According to transition-state theory on RPBE with r²SCAN+rVV10's prefactor, a lone Al ad-atom on Ag(110) (remark: the same calculation in r2SCAN+rVV10 missed its lab check on barriers) has a rate constant k_hop(25 °C) per path, second easiest direction of 0.048 s⁻¹, a rate constant k_hop(100 °C) per path, second easiest direction of 30 s⁻¹, a rate constant k_hop(250 °C) per path, second easiest direction of 47000 s⁻¹ and a rate constant k_hop(400 °C) per path, second easiest direction of 2.8e+06 s⁻¹.